Calculated properties

crystal  symmetry  system  functional  remark  result
tetragonal CaZn₂GaAl(100) slab  I4̄m2  6.1 Å film  GGA-PBEsol  -  density of states within about 0.2 eV of the Fermi level 0.562 states/eV per atom
LaTiNi2Ge2  P-3m1  -  r2SCAN+rVV10  -  density of states within about 0.2 eV of the Fermi level 0.596 states/eV per atom
Cu2HgSnTe4  I-42m  Si substituting for Cu, 1 in 8  GGA-PBEsol  -  theoretical gap between filled and empty levels 0.000 eV
GaB4P4Sb  I-4  neutral Sb-on-P antisite, 30-atom cell, from the pure elements  r²SCAN  -  defect formation energy 2.03 eV
rhombohedral La₃Pt₄  R3̄  Pd on the Pt site (Pd(Pt)) (site 2 of 3), 1 in 16  AM05  doubtful: it includes the strain energy of another functional's geometry  substitution energy 0.40 eV
Cu2CdSiS4  Pmn21  Ta substituting for Cd, 1 in 4  r²SCAN  -  net spin moment of the cell 1 μB; largest spin moment on one atom 0.556 μB
BeZn2SeTe2  P3m1  (11-20) surface, 4.1 Å film  r2SCAN+SOC  doubtful: it includes the strain energy of another functional's geometry  surface energy 0.27 J/m2
rhombohedral La₈Rh₃Co  R3̄m  neutral Co antisite on the Rh site (Co(Rh)), 24-atom cell, from the pure elements  GGA-PBEsol  -  defect formation energy 1.29 eV